Calculated properties

Au₂Sc₂Sn (#127), r2SCAN structure
functional: HSE06 + Boltzmann transport with a constant mean free path
remark: the same calculation in r2SCAN missed its lab check; so anisotropic that a polycrystal's value can lie far from the mean
ordinary Hall effect (OHE) coefficient in a weak a-axis magnetic field at 295 K (negative for electrons): -1.84 ×10⁻¹⁰ m³/C
low-field ordinary Hall coefficient R_H at 295 K for B ∥ c: 10.5 ×10⁻¹⁰ m³/C
directional mean of the ordinary Hall coefficient for ω_cτ ≪ 1 at 295 K (R_H < 0 for electrons): 2.29 ×10⁻¹⁰ m³/C

Ca₂Sn₆Zn₃ (#63), r2SCAN structure, axes c < a < b
functional: HSE06 + Boltzmann transport with a constant mean free path
remark: the same calculation in r2SCAN missed its lab check; the mean Hall coefficient's sign depends on the scattering that is assumed
ordinary Hall effect (OHE) coefficient in a weak a-axis magnetic field at 295 K (negative for electrons): 2.02 ×10⁻¹⁰ m³/C
ordinary R_H at 295 K (H ∥ b, low-field limit, negative if electron-like): -12.0 ×10⁻¹⁰ m³/C
low-field ordinary Hall coefficient R_H at 295 K for B ∥ c: -1.78 ×10⁻¹⁰ m³/C
directional mean of the ordinary Hall coefficient for ω_cτ ≪ 1 at 295 K (R_H < 0 for electrons): -3.93 ×10⁻¹⁰ m³/C

B₂ReTi₂ (#127), r2SCAN structure
functional: LAK + Boltzmann transport with a constant relaxation time
remark: the same calculation in r2SCAN missed its lab check on Hall coefficients for a constant mean free path; a component's sign depends on the scattering that is assumed; so anisotropic that a polycrystal's value can lie far from the mean
ordinary Hall effect (OHE) coefficient in a weak a-axis magnetic field at 295 K (negative for electrons): 0.423 ×10⁻¹⁰ m³/C
low-field ordinary Hall coefficient R_H at 295 K for B ∥ c: 2.15 ×10⁻¹⁰ m³/C
directional mean of the ordinary Hall coefficient for ω_cτ ≪ 1 at 295 K (R_H < 0 for electrons): 1.00 ×10⁻¹⁰ m³/C

Al₂Mg (#141), r2SCAN structure
functional: r²SCAN + Boltzmann transport with a constant relaxation time
remark: this method missed its lab check on Hall coefficients for a constant mean free path
ordinary Hall effect (OHE) coefficient in a weak a-axis magnetic field at 295 K (negative for electrons): 0.036 ×10⁻¹⁰ m³/C
low-field ordinary Hall coefficient R_H at 295 K for B ∥ c: -0.087 ×10⁻¹⁰ m³/C
directional mean of the ordinary Hall coefficient for ω_cτ ≪ 1 at 295 K (R_H < 0 for electrons): -0.005 ×10⁻¹⁰ m³/C

Ni₂P₂Sr (#139), r2SCAN structure
functional: LAK + Boltzmann transport with a constant mean free path
remark: the same calculation in r2SCAN missed its lab check; a component's sign depends on the scattering that is assumed; so anisotropic that a polycrystal's value can lie far from the mean
ordinary Hall effect (OHE) coefficient in a weak a-axis magnetic field at 295 K (negative for electrons): 0.002 ×10⁻¹⁰ m³/C
low-field ordinary Hall coefficient R_H at 295 K for B ∥ c: 0.363 ×10⁻¹⁰ m³/C
directional mean of the ordinary Hall coefficient for ω_cτ ≪ 1 at 295 K (R_H < 0 for electrons): 0.123 ×10⁻¹⁰ m³/C

Heusler Au₂InZr
functional: PBEsol + Boltzmann transport with electron-phonon scattering
remark: the same calculation in r2SCAN missed its lab check on Hall coefficients for a constant mean free path
weak-field ordinary Hall coefficient at 295 K: -4.56 ×10⁻¹⁰ m³/C
phonon-limited Hall mobility μ_H at 295 K: 19 cm²/(V s)

YNi2B2C (I4/mmm), r2SCAN structure
functional: LAK + Boltzmann transport with a constant mean free path
remark: the same calculation in r2SCAN missed its lab check
ordinary Hall effect (OHE) coefficient in a weak a-axis magnetic field at 295 K (negative for electrons): -2.76 ×10⁻¹⁰ m³/C
low-field ordinary Hall coefficient R_H at 295 K for B ∥ c: -2.27 ×10⁻¹⁰ m³/C
directional mean of the ordinary Hall coefficient for ω_cτ ≪ 1 at 295 K (R_H < 0 for electrons): -2.60 ×10⁻¹⁰ m³/C

LaPt (Cmcm), r2SCAN structure, axes a < c < b
functional: PBEsol + Boltzmann transport with a constant mean free path
remark: the same calculation in r2SCAN missed its lab check
ordinary Hall effect (OHE) coefficient in a weak a-axis magnetic field at 295 K (negative for electrons): -1.44 ×10⁻¹⁰ m³/C
ordinary R_H at 295 K (H ∥ b, low-field limit, negative if electron-like): -0.360 ×10⁻¹⁰ m³/C
low-field ordinary Hall coefficient R_H at 295 K for B ∥ c: -0.474 ×10⁻¹⁰ m³/C
directional mean of the ordinary Hall coefficient for ω_cτ ≪ 1 at 295 K (R_H < 0 for electrons): -0.759 ×10⁻¹⁰ m³/C

InNb₃ (#223), r2SCAN structure
functional: r²SCAN + SOC + Boltzmann transport with a constant mean free path
remark: the same calculation in r2SCAN missed its lab check; the lattice has imaginary phonons at 295 K in one or more functionals; the mean Hall coefficient's sign depends on the scattering that is assumed
weak-field ordinary Hall coefficient at 295 K: -0.667 ×10⁻¹⁰ m³/C

Ni3P-type GeTa₃, r2SCAN structure
functional: r²SCAN + SOC + Boltzmann transport with a constant mean free path
remark: the same calculation in r2SCAN missed its lab check
ordinary Hall effect (OHE) coefficient in a weak a-axis magnetic field at 295 K (negative for electrons): 10.9 ×10⁻¹⁰ m³/C
low-field ordinary Hall coefficient R_H at 295 K for B ∥ c: 1.08 ×10⁻¹⁰ m³/C
directional mean of the ordinary Hall coefficient for ω_cτ ≪ 1 at 295 K (R_H < 0 for electrons): 7.66 ×10⁻¹⁰ m³/C

In₂LaPd (#63), r2SCAN structure, axes a < c < b
functional: LAK + Boltzmann transport with a constant mean free path
remark: the same calculation in r2SCAN missed its lab check; a component's sign depends on the scattering that is assumed
ordinary Hall effect (OHE) coefficient in a weak a-axis magnetic field at 295 K (negative for electrons): 1.74 ×10⁻¹⁰ m³/C
ordinary R_H at 295 K (H ∥ b, low-field limit, negative if electron-like): 3.65 ×10⁻¹⁰ m³/C
low-field ordinary Hall coefficient R_H at 295 K for B ∥ c: -0.061 ×10⁻¹⁰ m³/C
directional mean of the ordinary Hall coefficient for ω_cτ ≪ 1 at 295 K (R_H < 0 for electrons): 1.78 ×10⁻¹⁰ m³/C

HfOsP (#189), r2SCAN structure
functional: r²SCAN + SOC + Boltzmann transport with a constant relaxation time
remark: the same calculation in r2SCAN missed its lab check on Hall coefficients for a constant mean free path; a component's sign depends on the scattering that is assumed; so anisotropic that a polycrystal's value can lie far from the mean
ordinary Hall effect (OHE) coefficient in a weak a-axis magnetic field at 295 K (negative for electrons): -1.66 ×10⁻¹⁰ m³/C
low-field ordinary Hall coefficient R_H at 295 K for B ∥ c: 15.2 ×10⁻¹⁰ m³/C
directional mean of the ordinary Hall coefficient for ω_cτ ≪ 1 at 295 K (R_H < 0 for electrons): 3.96 ×10⁻¹⁰ m³/C

Li2CdPb (Fm-3m), r2SCAN structure
functional: HSE06 + Boltzmann transport with a constant relaxation time
remark: the same calculation in r2SCAN missed its lab check on Hall coefficients for a constant mean free path; the mean Hall coefficient's sign depends on the scattering that is assumed
weak-field ordinary Hall coefficient at 295 K: -0.287 ×10⁻¹⁰ m³/C

antiperovskite CTlY₃ (#221), r2SCAN structure
functional: PBEsol + Boltzmann transport with a constant mean free path
remark: the same calculation in r2SCAN missed its lab check; its Fermi surface is small, so slight doping could change this greatly
weak-field ordinary Hall coefficient at 295 K: -140 ×10⁻¹⁰ m³/C

CsCl-type OsZr, r2SCAN structure
functional: LAK + Boltzmann transport with a constant mean free path
remark: the same calculation in r2SCAN missed its lab check
weak-field ordinary Hall coefficient at 295 K: 4.03 ×10⁻¹⁰ m³/C

As₂CsRh₂ (#139), r2SCAN structure
functional: HSE06 + Boltzmann transport with a constant relaxation time
remark: the same calculation in r2SCAN missed its lab check on Hall coefficients for a constant mean free path; so anisotropic that a polycrystal's value can lie far from the mean
ordinary Hall effect (OHE) coefficient in a weak a-axis magnetic field at 295 K (negative for electrons): -4.49 ×10⁻¹⁰ m³/C
low-field ordinary Hall coefficient R_H at 295 K for B ∥ c: -6.83 ×10⁻¹⁰ m³/C
directional mean of the ordinary Hall coefficient for ω_cτ ≪ 1 at 295 K (R_H < 0 for electrons): -5.27 ×10⁻¹⁰ m³/C